Formula & Case & Functional & Remark & Initial-state contribution to the Ge 3d5/2 core-level shift relative to Ge bonded to 4 Cl in gas-phase GeCl$_4$ [eV] \\
\hline
bare Ge(100), with buckled dimers (p(2×2)) & Ge atom (in Cl2Ge; bonded to 2 Cl, and to Ge of the surface) of reacted GeCl4 (split into Cl2Ge (on Ge) and 2 × Cl (on Ge)), coverage 0.78 per nm² & r2SCAN ΔSCF on r2SCAN+rVV10 geometries & not checked against measurements; a 3p hole stands in for the 3d one; other products may be lower & -1.84 \\